DFT results

[PBEsol ΔSCF on r2SCAN+rVV10 geometries] bare Ir(111), N atom (in C8H24N4Ta; bonded to 2 C and Ta; one of 2 alike) of the adsorbed product of the step Ta(NMe2)5 → Ta(NMe2)4* + NMe2*, coverage 0.98 per nm² (remark: its lab check passed, but had no case like this; the product may have lower forms; a charge-transfer final state, so the main line may lie higher): N 1s binding energy (referenced to the Fermi level, calibrated to one measured line) = 398.10 eV
[RPBE on r2SCAN+rVV10 geometries] one strontium atom on an unsupported 1T-phase TiS2 monolayer with one sulfur vacancy on the upper side (remark: not checked against measurements): activation energy for passing through the sheet from above, starting from the landing site = 3.00 eV, out-of-plane diffusion barrier across the sheet from the bottom side, from the landing site = 3.17 eV
[rev-vdW-DF2] reaction Sc(Me-amd)3* → Sc(Me-amd)2* + Me-amd* on Al/Sc-terminated Al3Sc(111) precovered with 6.9 H per nm², 2.03 nm² cell, Me-amd: N,N'-dimethylacetamidinate (remark: the layer rearranges into a higher form than its reference, and a lower one may exist; the search may have missed a lower arrangement of the layer): breaking Sc-N bond distance at the TS = 2.87 Å, magnitude of the TS imaginary frequency with the slab atoms held fixed = 37 cm^-1, net Bader charge of the adsorbate at the transition state = -0.47 e, ZPE correction to the forward barrier = -0.02 eV
[r2SCAN meta-GGA] amorphous In-Ga-Zn-O (In:Ga:Zn = 4:1:1), O atom (bonded to 2 In and 1 Ga; 2.48 Å from the defect) at an O vacancy (charge +2; the missing O was bonded to 2 In and 1 Ga; nearest metals Ga at 2.2 Å, In at 2.3 Å, In at 2.4 Å, Zn at 3.0 Å and In at 3.0 Å) (remark: not checked against measurements; a learned potential made the glass; includes a lasting rearrangement of the glass; without the cell's charged background, about 0.2 eV higher per unit of positive charge; with the core hole its sign may differ): initial-state contribution to the O 1s binding energy shift from the average over O atoms in the defect-free film = 0.01 eV, initial-state ΔBE(O 1s) vs. the same atom without the defect = 0.25 eV
[ωB97M-V//ωB97X-D3(BJ)] gaseous P(NH2)(OtBu), name: amido(tert-butoxo)phosphorus (remark: not checked against measurements): adiabatic IP = 5.76 eV
[optB88-vdW//rev-vdW-DF2] reaction Ru(EtCp)2* → Ru(cyclo[C(CHCH3)CHCHCHCH])(EtCp)* + H* on Al-terminated RuAl(100) precovered with 22.3 Ru per nm², simulation cell of 1.61 nm² in the surface plane (remark: the same calculation in rev-vdW-DF2 missed its lab check on clean surfaces' barriers; the search may have missed a lower arrangement of the layer): apparent activation barrier, referenced to the gas-phase reactant = -5.00 eV
[HSE06 ΔSCF on r2SCAN+rVV10 geometries] hydroxylated monoclinic HfO2(-111), with 2.3 terminal OH and 2.3 bridging OH per nm², C atom (in C3H9Si; bonded to 3 H and Si; one of 3 alike) of reacted SiMe3(OMe) (split into C3H9Si (on O) and CH3O (on Hf)), coverage 0.76 per nm² (remark: not checked against measurements; other products may be lower): ΔBE(C 1s) referenced to C with 3 H neighbors and one Si neighbor in gaseous SiMe3(OMe) = -0.49 eV
[LAK on r2SCAN geometries] crystalline Si3Ge (P-4m2) with 1.9×10²⁰ cm⁻³ of Sb impurities at 1.56% Ge-site occupancy, ordered alloy, neutral dopants in a periodic supercell, undoped r2SCAN lattice parameters, without SOC (remark: the same calculation in HSE06 missed its lab check): optical effective mass along the c axis (undoped host, rigid bands, same electron concentration) = 0.315 m_e, optical effective mass normal to c of the undoped host at the same electron density in the rigid-band approximation = 0.557 m_e
[rev-vdW-DF2 on r2SCAN+rVV10 geometries] amorphous SiBCN with 8% H (modelled as Si28B24N54C8H10), reaction B-N + CH3OH → B-OCH3 + H-N of one molecule with one B-N bond, lowest found in a search over such bonds (remark: the same calculation in r2SCAN+rVV10 missed its lab check on reaction energies; the glass is a bond-switching model; this glass's gap and easiest reactions may be those of defects; the attacked bond doesn't fully break): overall reaction energy from the free gas molecule and guest-free glass to the product (negative if downhill) = -2.42 eV
[r2SCAN meta-GGA] TiO2 (P42/mnm), rutile-type structure, in tension along [001], other stresses relaxed (remark: past the first instability in r2SCAN): dilatation at 30% applied strain in tension = 12.0 %, dilatation at 32.5% applied strain in tension = 13.5 %, dilatation at 35% applied strain in tension = 15.1 %, dilatation at 37.5% applied strain in tension = 16.7 %, dilatation at 40% applied strain in tension = 18.4 %, dilatation at 42.5% applied strain in tension = 20.2 %
[optB88-vdW//rev-vdW-DF2] Ru(Me-amd)2(CO)2 adsorbed on Ru(0001) precovered with 12.6 Si per nm², 1.59 nm² cell, Me-amd: N,N'-dimethylacetamidinate (remark: the same calculation in rev-vdW-DF2 missed its lab check on clean surfaces; the surface itself rearranges; an adsorbed state may be short-lived; the layer has a lower arrangement that the search missed; the search may have missed a lower arrangement of the layer; the clean surface was searched harder than the layer; it binds differently on the clean surface): change in adsorption energy relative to the clean surface (positive = weaker binding) = 3.48 eV
[r2SCAN+rVV10] (101) face of α-cristobalite SiO2 carrying 4.9 NH2 per nm², etch step (*O)3SiF + HCl(g) → (*O)2SiClF + *OH (HCl breaking the Si-O back bond), periodic slab with a lateral area of 1.63 nm² (remark: the surface is metastable, as it has a lower form; charges from the smooth valence density): Bader charge of the reacting O atom at the transition state = -1.51 e, Bader charge of the reacting Si atom at the transition state = 3.19 e, Bader charge of the reacting Cl atom at the transition state = -0.75 e, Bader charge of the reacting H atom at the transition state = 0.67 e